First-principles data

Q: What does PBEsol Born charges give for the cell's unreacted Si-H bonds (8, held in place) around the step SiH2Cl2(g) → SiHCl2* + H* (at two bonded surface atoms (bare Si and bare Si)) on Si(110) covered with hydrogen except at the reacting site (lateral cell size 1.3 nm²) (remark: not checked against measurements; the product may have lower forms; rough, from few k-points)?
A: The summed infrared intensity of their stretches (after the step, field normal to the surface) is 44 km/mol.

Q: What does PBEsol Born charges give for the cell's unreacted O-H bonds (6, held in place) around the step O-SiH3* + H2O → O-SiH2(OH)* + H2 (earlier: SiH3(NiPr2) binds at O-H and loses NiPr2 as HNiPr2) on Q³ α-cristobalite SiO₂(101) surface (4.9 SiOH nm⁻²) (lateral cell size 1.6 nm²) (remark: not checked against measurements; the product may have lower forms; rough, from few k-points)?
A: The summed infrared intensity of their stretches (after the step, field normal to the surface) is 41 km/mol.

Q: What does PBEsol Born charges give for the cell's unreacted Ge-H bonds (14, held in place) around the step H* + H* → H2(g) (with both atoms from the first of two neighbouring top atoms that aren't dimerised (GeH-H and GeH-H); each site atom also has an outer H) on hydrogen-covered 2×1 germanium (001) surface (lateral cell size 2.6 nm²) (remark: not checked against measurements; rough, from few k-points)?
A: The summed infrared intensity of their stretches (before the step, field normal to the surface) is 341 km/mol.

Q: What does PBEsol Born charges give for the cell's unreacted N-H bonds (11, held in place) around the step N-MoF5* + NH3 → N-MoF4(NH2)* + HF (earlier: MoF6 binds at N-H and loses F as HF; one surface proton had also moved) on β-Si₃N₄(0001) with surface densities of 6.0 nm⁻² for NH₂ and 6.0 nm⁻² for NH (lateral cell size 1.5 nm²) (remark: not checked against measurements; the product may have lower forms; rough, from few k-points)?
A: The summed infrared intensity of their stretches (after the step, field normal to the surface) is 130 km/mol.

Q: What does PBEsol Born charges give for the cell's unreacted O-H bonds (19, held in place) around the step O-H* + SiH3(NSi2H6) → O-SiH3* + disilazane on hydroxylated α-Al₂O₃(0001) surface with 15.3 bridging OH groups per nm² (lateral cell size 1.4 nm²) (remark: not checked against measurements; rough, from few k-points)?
A: The summed infrared intensity of their stretches (before the step, field normal to the surface) is 122 km/mol.